{"compound": "SrAgVO4 (strontium silver vanadium oxide)", "space_group": "P21/m", "system": "(010) surface, top layer O, then SrAgVO2, from the bulk band edges", "method": "r²SCAN", "electron affinity [eV]": 3.61}
{"compound": "La3Os2O10 (lanthanum osmium oxide)", "space_group": "C2/m", "system": "(001) surface, top layer Os, then 2 O, O, O, 2 La, O, O, 2 O, Os and O, from the bulk band edges", "method": "HSE", "electron affinity [eV]": 5.83}
{"compound": "Sr5Sn2P6 (strontium tin phosphide)", "space_group": "Pbam", "system": "(010) surface, top layer Sr, then P, from the bulk band edges", "method": "HSE", "electron affinity [eV]": 1.46}
{"compound": "Ga4SnO8", "space_group": "C2/m", "system": "(20-1) surface, ending in O over Ga, from the bulk band edges", "method": "r²SCAN", "electron affinity [eV]": 6.07}
{"compound": "SrZn(CO3)2 (01-12) surface", "space_group": "R-3", "system": "top layer half a layer of O, then C, O, half a layer of O and SrZn, from the bulk band edges", "method": "HSE", "electron affinity [eV]": 2.04}
{"compound": "Bi2MgS4", "space_group": "C2/m", "system": "(100) surface, ending in Bi over S, from the bulk band edges", "method": "HSE", "electron affinity [eV]": 2.31}
{"compound": "Rb2PtAs2", "space_group": "Cmcm", "system": "(110) surface, ending in Rb over As and Rb, from the bulk band edges", "method": "HSE", "remark": "The ionisation energy lies outside the usual range, so it may be wrong", "electron affinity [eV]": 0.80}
{"compound": "Y2MnS4 (yttrium manganese sulfide)", "space_group": "Cmc21", "system": "(130) surface, top layer S, then Y and S, from the bulk band edges", "method": "r²SCAN", "electron affinity [eV]": 3.59}
{"compound": "9R-barium ruthenate (10-14) surface", "space_group": "R-3m", "system": "top layer half a layer of O, then Ru, from the bulk band edges", "method": "HSE", "electron affinity [eV]": 3.59}
{"compound": "CrMoO4 (chromium molybdenum oxide)", "space_group": "Cmm2", "system": "(111) surface, top layer half a layer of Cr, then O and MoO, from the bulk band edges", "method": "HSE", "electron affinity [eV]": 5.19}
{"compound": "iron(III) niobate (010) surface", "space_group": "C2/m", "system": "top layer half a layer of FeNbO4, then FeNbO4, from the bulk band edges", "method": "r2SCAN+U", "electron affinity [eV]": 4.25}
{"compound": "In2O(PO4)", "space_group": "P-1", "system": "(001) surface, top layer O, then In, from the bulk band edges", "method": "r²SCAN", "electron affinity [eV]": 3.73}
{"compound": "ScGaO3 (scandium gallium oxide)", "space_group": "C2/c", "system": "(110) surface, top layer O, then Sc, from the bulk band edges", "method": "HSE", "electron affinity [eV]": 2.49}
{"compound": "zirconium trisulfide (170) surface", "space_group": "Cmcm", "system": "top layer S, then S, Zr, S, S, S, S, Zr, S and Zr, from the bulk band edges", "method": "HSE", "electron affinity [eV]": 4.53}
{"compound": "Cu2WO4 (copper tungsten oxide)", "space_group": "P-1", "system": "(010) surface, top layer half a layer of O, then half a layer of O and CuW, from the bulk band edges", "method": "HSE", "electron affinity [eV]": 4.42}
{"compound": "GaAlTeO6 (100) surface", "space_group": "P42nm", "system": "top layer 3 O, then GaAlTe, from the bulk band edges", "method": "HSE", "electron affinity [eV]": 5.92}
{"compound": "ordered Hg0.5Zn0.5Te (112) surface", "space_group": "P-4m2", "system": "top layer Te, then HgZn, from the bulk band edges", "method": "HSE", "electron affinity [eV]": 4.35}
{"compound": "alpha-sodium antimony disulfide (010) surface", "system": "top layer Na, then Sb, from the bulk band edges", "method": "r²SCAN", "electron affinity [eV]": 3.26}
{"compound": "V2WO6 (vanadium tungsten oxide)", "space_group": "P42/mnm", "system": "(100) surface, top layer 3 O, then V2W, from the bulk band edges", "method": "r2SCAN+U", "electron affinity [eV]": 5.37}
{"compound": "half-Heusler TiPtSn (100) surface", "system": "top layer TiSn, then Pt, from the bulk band edges", "method": "r²SCAN", "electron affinity [eV]": 3.56}
{"compound": "Co(VO)2(PO4)2", "space_group": "P21/c", "system": "(010) surface, ending in P over CoO4, from the bulk band edges", "method": "HSE", "electron affinity [eV]": 4.14}
{"compound": "SrGe2O5", "space_group": "P-1", "system": "(110) surface, ending in 2 O over O, from the bulk band edges", "method": "r²SCAN", "electron affinity [eV]": 3.71}
{"compound": "anti-K2NiF4-type Sr4P2O (110) surface", "system": "top layer half a layer of Sr, then Sr2P2O, from the bulk band edges", "method": "HSE", "electron affinity [eV]": 0.44}
{"compound": "AgMnSnS4 (silver manganese tin sulfide)", "space_group": "Imma", "system": "(011) surface, top layer half a layer of Sn, then Ag, from the bulk band edges", "method": "r²SCAN", "electron affinity [eV]": 5.17}
{"compound": "Be2TeSe", "space_group": "P-4m2", "system": "(112) surface, ending in Be2TeSe over Be2TeSe, from the bulk band edges", "method": "HSE", "electron affinity [eV]": 3.24}
{"compound": "BaCuScTe3 (barium copper scandium telluride)", "space_group": "Cmcm", "system": "(011) surface, top layer Cu, then 2 Te, from the bulk band edges", "method": "r2SCAN+rVV10", "electron affinity [eV]": 4.40}
{"compound": "SrZnNi(PO4)2 (010) surface", "space_group": "P-1", "system": "top layer Zn, then O, O, O, P and O, from the bulk band edges", "method": "r2SCAN+U", "electron affinity [eV]": 3.04}
{"compound": "LiCa4B3N6 (100) surface", "space_group": "Im-3m", "system": "top layer half a layer of Ca, then N, from the bulk band edges", "method": "r²SCAN", "electron affinity [eV]": -0.47}
{"compound": "PtGeSeS2 (20-1) surface", "space_group": "C2/m", "system": "top layer Se, then Pt, from the bulk band edges", "method": "HSE", "electron affinity [eV]": 4.27}
{"compound": "Cu2AlBSe4", "space_group": "I-4", "system": "(110) surface, ending in Se over CuAl, from the bulk band edges", "method": "r²SCAN", "electron affinity [eV]": 3.39}
{"compound": "neodymium nitride (210) surface", "space_group": "Fm-3m", "system": "top layer NdN, then NdN, from the bulk band edges", "method": "HSE", "remark": "4f levels left out", "electron affinity [eV]": 2.85}
{"compound": "Y2Mo4O15 (yttrium molybdenum oxide)", "space_group": "P21/c", "system": "(011) surface, top layer O, then 2 O, from the bulk band edges", "method": "HSE", "electron affinity [eV]": 4.11}